Calculated properties

We ran MACE-MPA-0 (machine-learned potential) on ordered Cd0.25Hg0.25Zn0.5S (I-42m) and found that its cell volume per atom is 23.2 Å^3/atom.